First-principles data

zinc-blende GaP [F-43m], Sc on Ga's site, charge 0, atom: P with 3 Ga at 2.35 Å and 1 Sc at 2.51 Å, 2.5 Å from the defect by HSE06 ΔSCF on r2SCAN geometries (remark: such values missed their lab check, which had only other elements; one k-point can split like atoms by about 0.3 eV) => ΔBE(P 2p) vs. defect-free bulk -0.40 eV
molybdenite (MoS2) [P63/mmc], pair made of a P substitutional on S and a C substitutional on S, 2H polytype, at the measured lattice, charge -1, atom: P with 1 C at 2.10 Å and 3 Mo at 2.43 Å, part of the defect by PBEsol ΔSCF on r2SCAN geometries (remark: such values missed their lab check, which had only other elements) => P 2p core-level shift with respect to P_S in the -1 charge state 0.70 eV